[DFT (LDA)] Mg3ZnO2S2 (#25) (remark: doubtful): hole mass (harmonic mean over directions) = 0.514 m_e
[DFT (PBEsol)] Ag3NbSe4 (P-43m): hole mass (harmonic mean over directions) = 0.593 m_e, shear modulus (Hill average) = 12.59 GPa, Young's modulus (Hill average) = 32.58 GPa, elastic constant C11 = 55.74 GPa, elastic constant C12 = 11.58 GPa
[AK13] Y3In3Bi2O14 (C2) (remark: doubtful): hole mass (harmonic mean over directions) = 2.099 m_e
[DFT (r2SCAN)] Cs2Y2MgCdSe6 (#38): hole mass (harmonic mean over directions) = 0.674 m_e
[DFT (PBEsol)] Ag3NbS2Se2 (#35): hole mass (harmonic mean over directions) = 0.644 m_e, shear modulus (Hill average) = 13.72 GPa, Young's modulus (Hill average) = 35.40 GPa, Poisson's ratio (Hill average) = 0.290, longitudinal speed of sound in a polycrystal = 3.077 km/s, transverse speed of sound in a polycrystal = 1.672 km/s
[DFT (r2SCAN)] Cu2InAlSe2S2 (#1): hole mass (harmonic mean over directions) = 0.504 m_e, highest zone-centre vibration of the computed cell = 418.7 cm⁻¹, energy of mixing from Cu2InAlS4 and Cu2InAlSe4 in the I-4 structure = 3.363 meV/atom
[DFT (PBEsol)] K2SnGeTe4 (#42) (remark: doubtful: the gap is so narrow that the bands may be inverted): hole mass (harmonic mean over directions) = 0.962 m_e
[DFT (PBEsol)] ordered CsI2.5Cl0.5 (#166): hole mass (harmonic mean over directions) = 1.296 m_e, highest zone-centre vibration of the computed cell = 189.9 cm⁻¹, energy of mixing from CsCl3 and CsI3 in the R-3m structure = 50.86 meV/atom
[HSE03+SOC] Cs2KRbS2 (#115) (remark: doubtful): hole mass (harmonic mean over directions) = 2.250 m_e
[DFT (PBEsol)] Cs2CdMgI2Br4 (#139): hole mass (harmonic mean over directions) = 0.858 m_e
[rMGGAC] RbNaPH (#156): hole mass (harmonic mean over directions) = 1.326 m_e
[hybrid DFT (HSE06)] SrAlGaSe4 (Ama2) (remark: doubtful): hole mass (harmonic mean over directions) = 0.675 m_e
[DFT (r2SCAN)] InGa5P6 (P31m): hole mass (harmonic mean over directions) = 0.273 m_e
[DFT (PBEsol)] InGaAl2P4 (R3m): hole mass (harmonic mean over directions) = 0.299 m_e
[rev-vdW-DF2] Rb2TlKH4 (#65): hole mass (harmonic mean over directions) = 0.652 m_e, shear modulus (Hill average) = 9.77 GPa, Young's modulus (Hill average) = 24.70 GPa, Poisson's ratio (Hill average) = 0.264, longitudinal speed of sound in a polycrystal = 2.828 km/s
[DFT (PBEsol)] BeMg4Se3Te2 (#44) (remark: doubtful): hole mass (harmonic mean over directions) = 0.753 m_e
[r2SCAN+SOC] Mg2Zn4Se5Te (#156): hole mass (harmonic mean over directions) = 0.302 m_e
[HISS] AgZnInTe2Se (#1) (remark: doubtful): hole mass (harmonic mean over directions) = 0.290 m_e
[DFT (LDA)] K2MoOBr5 (#107) (remark: doubtful: the gap is so narrow that the bands may be inverted): hole mass (harmonic mean over directions) = 1.914 m_e
[DFT (r2SCAN)] MgLaAuP2 (#156): hole mass (harmonic mean over directions) = 0.300 m_e, shear modulus (Hill average) = 42.07 GPa, Young's modulus (Hill average) = 107.3 GPa, elastic constant C11 = 157.0 GPa, elastic constant C12 = 48.20 GPa
[DFT (LDA)] BaSnTe2 (#166): hole mass (harmonic mean over directions) = 0.250 m_e
[DFT (r2SCAN)] scandium orthoniobate (#36) (remark: doubtful): hole mass (harmonic mean over directions) = 2.355 m_e
[TASK] AuAlSe2 (#166): hole mass (harmonic mean over directions) = 0.522 m_e
[DFT (PBEsol)] CdZn4Se4Te (#44) (remark: doubtful): hole mass (harmonic mean over directions) = 0.531 m_e
[MN15-L] ScAlBi2O6 (#8): hole mass (harmonic mean over directions) = 2.412 m_e
[GLLB-SC] Sr6N2BiSb (#225): hole mass (harmonic mean over directions) = 0.295 m_e
[mTASK] Li3ClI2 (#44): hole mass (harmonic mean over directions) = 1.250 m_e
[r2SCAN+rVV10] Sr2CoZnO2Se2 (#156) (remark: not the ground state): hole mass (harmonic mean over directions) = 0.503 m_e, largest spin moment on one atom = 2.330 μB
[DFT (PBEsol)] AuCrO2 (#63) (remark: doubtful): hole mass (harmonic mean over directions) = 1.435 m_e
[DFT (PBEsol)] Sr2TlInBr6 (#146) (remark: doubtful): hole mass (harmonic mean over directions) = 3.523 m_e
[r2SCAN+D3(BJ)] Lu3BiO4Br4 (#107): hole mass (harmonic mean over directions) = 1.150 m_e, highest zone-centre vibration of the computed cell = 625.1 cm⁻¹, energy of mixing from LuOBr and BiOBr in the P4/nmm structure = 13.98 meV/atom
[SCAN+rVV10] In2Al5As4P3 (R3m): hole mass (harmonic mean over directions) = 0.297 m_e